First-principles data

NiRu$_2$W in P4/mmm, #123, Ni-site Au, 1 in every 8 substituted by hybrid DFT (HSE06) -> DOS within ~0.4 eV of E$_F$ 0.422 states/eV per atom
Hf$_5$Te$_8$ in C2/m, #12, Te-site Br (site 1 of 3), 1 in every 16 substituted by hybrid DFT (HSE06) -> DOS within ~0.4 eV of E$_F$ 0.371 states/eV per atom
Y2SnC in R-3m, neutral V_Sn defect, 28-atom cell by DFT (LDA) -> DOS within ~0.4 eV of E$_F$ 0.363 states/eV per atom
AsBiSc$_4$Se$_2$ in P2/m, #10, neutral Se monovacancy (site 2 of 2), 32-atom supercell by HISS -> DOS within ~0.4 eV of E$_F$ 0.373 states/eV per atom